DFT results

beta-potassium tetrahydroborate by DFT-r2SCAN -> density 1.25 g/cm³, energy above competing phases -126 meV/atom, cohesive energy 3.19 eV/atom; vs experimental value: KBH4 (Fm-3m): density = 1.17 g/cm³